YNbSi₄ (010) surface (Amm2), 5.5 Å thick film
functional: PBE
electron work function: 4.1 eV

MgPbO₃ (112̄0) surface (R3c), 5.4 Å thick film
functional: PBEsol
electron affinity χ: 5.9 eV